Computed values

r2SCAN+rVV10 run on BN/WSeTe bilayer finished: binding energy = 16.9 meV/Å², spacing = 3.68 Å, interface dipole = -0.187 eV
r2SCAN+rVV10 run on cubic Ca(111) on rhombohedral RbSmS2(10-14) finished: shortest distance across = 2.76 Å, interface dipole = 0.889 eV
r2SCAN+rVV10 run on cubic BAs(110) on tetragonal PdS(101), lattice match 2 finished: work of separation = 1.44 J/m², shortest distance across = 1.90 Å, interface dipole = -0.420 eV
r2SCAN+rVV10 with HSE06 band edges run on monoclinic ZrS3(001)/cubic BaO(100) heterojunction finished: valence offset (film less substrate) = -0.879 eV, conduction offset (film less substrate) = -2.14 eV
r2SCAN+rVV10 run on t-ZrO2(001) on rhombohedral Ga2O3(01-12) finished: work of separation = 2.38 J/m², shortest distance across = 1.91 Å, interface dipole = 0.139 eV
r2SCAN+rVV10 run on hexagonal Ti(0001) on D019 Ti3Al(0001), lattice match 2 finished: work of separation = 4.80 J/m², shortest distance across = 2.85 Å, contact potential = 0.422 eV
r2SCAN+rVV10 run on antiferroelectric PbZrO3(001) on tetragonal InGaP2(100) [zincblende (110)] finished: work of separation = 0.850 J/m², shortest distance across = 2.23 Å, interface dipole = -1.48 eV
r2SCAN+rVV10 with HSE06 band edges run on orthorhombic PdSi(111)/monoclinic V2O5(001) (remark: this method failed a lab check: a barrier's change between two metals on one substrate) finished: electron barrier = 0.285 eV, hole barrier = 2.55 eV
r2SCAN+rVV10 with HSE06 band edges run on interface between Ni(001) and TiO2(101) (rutile structure) finished: electron barrier = 0.623 eV; vs experiment: Ni on TiO2 (rutile): Schottky barrier for electrons = 1.1 eV (film, 298 K, effective barrier, thermally grown oxide on Ti, current-voltage)
r²SCAN run on Nb2Mo in I4/mmm, (116) surface finished: work function = 3.76 eV
r2SCAN+rVV10 run on face-centered cubic Pt(100) on defect chalcopyrite ZnAl2Te4(100) (remark: this method failed a lab check: work of separation) finished: work of separation = 2.48 J/m²
r2SCAN+rVV10 run on hexagonal Zr(10-10) on hexagonal MnTe(10-12) finished: shortest distance across = 2.71 Å, interface dipole = -0.344 eV